Calculated properties

- tungsten phosphide (WP) [I41md], S-on-P substitution, 1-in-18 replacement: revTPSS density of states within about 0.4 eV of the Fermi level 0.505 states/eV per atom
- Ti2Sn2S5Te3 [Pm], Cl-on-S substitution (site 4 of 5), 20% Cl doping: PBE+D3(BJ) density of states within about 0.4 eV of the Fermi level 0.355 states/eV per atom
- tetragonal tungsten disilicide, Ni-on-Si substitution, 10% Ni-doped, under -3.6% (001) epitaxial strain: DFT-LDA density of states within about 0.4 eV of the Fermi level 0.357 states/eV per atom
- PdTeSe [P3m1]: GGA-PBE density of states within about 0.4 eV of the Fermi level 0.446 states/eV per atom
- VTaSe4 [P-6m2], neutral vanadium on the Ta site, -0.8% biaxial strain in the (0001) plane, 24-atom supercell: PBE+D3(BJ) density of states within about 0.4 eV of the Fermi level 0.540 states/eV per atom, spin polarisation near the Fermi level -13.88 %, net spin moment of the cell 4.968 μB, largest spin moment on one atom 0.921 μB
- Ti6Ni16Ge7 [Fm-3m], Hf substituting for Ti, 1 in 6: GGA-PBEsol density of states within about 0.4 eV of the Fermi level 0.691 states/eV per atom
- Pb2TiTaO6 [P4/mmm]: r²SCAN density of states within about 0.4 eV of the Fermi level 0.283 states/eV per atom
- ordered Ta0.5Nb0.5Al3 [C2/m]: GGA-PBEsol density of states within about 0.4 eV of the Fermi level 0.168 states/eV per atom
- Zr3Ta3Mo2Si4 [Amm2], W substituting for Mo (next to 1 Mo, 4 Si, 6 Ta and 4 Zr), 1 in 4: SCAN density of states within about 0.4 eV of the Fermi level 0.596 states/eV per atom
- Nb3As [Pm-3n]: rev-vdW-DF2 density of states within about 0.4 eV of the Fermi level 0.554 states/eV per atom
- TiMoS2Te2 [P3m1], P-on-S substitution (next to 3 Mo), 1-in-8 replacement: rev-vdW-DF2 density of states within about 0.4 eV of the Fermi level 0.530 states/eV per atom
- B2 ScRu [Pm-3m], Zr substituting for Sc, 6.25% Zr: r²SCAN density of states within about 0.4 eV of the Fermi level 0.761 states/eV per atom